* CHCHC on Ir(211): r2SCAN+rVV10//rev-vdW-DF2 (remark: the same calculation in rev-vdW-DF2 missed its lab check) energy of formation from CH₄(g) and H₂(g) 2.26 eV
* SiClN(C(CH₃)(NCH₃))(CH₃) adsorbed on the Si-terminated (111) surface of NiSi₂: r2SCAN+rVV10//rev-vdW-DF2 (remark: the same calculation in rev-vdW-DF2 missed its lab check) formation energy w.r.t. CH₄(g), NH₃(g), SiH₄(g), HCl(g) and H₂(g) 2.42 eV
* CHCCC on Ru(101̄5): RPBE//rev-vdW-DF2 (remark: the same calculation in rev-vdW-DF2 missed its lab check) energy of formation from CH₄(g) and H₂(g) 5.93 eV
* Ti(HBr)(NH)Br3 adsorbed on N/Ti-terminated TiN(100): rev-vdW-DF2 (remark: this method missed its lab check) formation energy w.r.t. Ti(s) + HBr(g) + NH₃(g) + H₂(g) -7.74 eV
* MoHCp(CO)2 adsorbed on Mo(110): r2SCAN+rVV10//rev-vdW-DF2 (remark: the same calculation in rev-vdW-DF2 missed its lab check; some starts fell apart, so it may be short-lived) formation energy w.r.t. Mo(s) + CH₄(g) + H₂O(g) + H₂(g) 5.30 eV
* WO(C2H4)Cl3 adsorbed on W(110): optB88-vdW//rev-vdW-DF2 (remark: the same calculation in rev-vdW-DF2 missed its lab check; a bond is so stretched that an adsorbate may be little more than its pieces; some starts fell apart, so it may be short-lived) formation energy w.r.t. W(s) + CH₄(g) + HCl(g) + H₂O(g) + H₂(g) -3.97 eV
* N_O defect in melt-quenched amorphous InGaZnO₄ (quench rate: 270 K/ps), O site, originally CN = 4 with r(O–Ga) = 1.90, 2.04 Å and r(O–In) = 2.12, 2.30 Å, EC − EF = 0, w.r.t. ½N₂ and ½O₂: HISS (remark: a learned potential made the glass; not checked against measurements, and a related check on crystals missed; one site in one model) E^f (q = +1) 5.62 eV, E^f (q = -1) 3.84 eV
* atomic H adsorbate/NiSi(111) (mixed Ni/Si termination): RPBE//rev-vdW-DF2 (remark: the same calculation in rev-vdW-DF2 missed its lab check) formation energy with H₂(g) as the reference state -0.53 eV
* substitutional N on the O site in amorphous In-Zn-O (In:Zn = 5:1), O site with d(O–Zn) = 1.90 Å and d(O–In) = 2.09, 2.22 Å in the defect-free cell, εF at CBM, μ = ½E(N₂) and ½E(O₂): r²SCAN (remark: a learned potential made the glass; not checked against measurements, and a related check on crystals missed; one site in one model) E^f (q = -1) 5.07 eV
* substitutional N on the O site in amorphous In-Zn-O (In:Zn = 1:3), mean over sites, Fermi level at the conduction band minimum, against ½N₂ and ½O₂: HSE06 (relaxed in HSE06) (remark: a learned potential made the glass; not checked against measurements, and a related check on crystals missed) E^f (q = +1) 5.25 eV, E^f (q = 0) 4.68 eV, E^f (q = -1) 3.95 eV
* adsorbed Al(CH₃)₂BrCl on Al/Sc-terminated Al₃Sc(111): r2SCAN+rVV10//rev-vdW-DF2 (remark: the same calculation in rev-vdW-DF2 missed its lab check) formation energy w.r.t. Al(s) + HBr(g) + CH₄(g) + HCl(g) + H₂(g) -2.75 eV
* AlH(CH₃) adsorbate on Al₃Ti(110), Al-terminated: r2SCAN+rVV10//rev-vdW-DF2 (remark: the same calculation in rev-vdW-DF2 missed its lab check) ΔEf vs. Al(s) and CH₄(g) -0.22 eV